## Pd2TiZn (space group Pmmn, #59)
DFT (r2SCAN) results
formation energy per atom: -0.6 eV/atom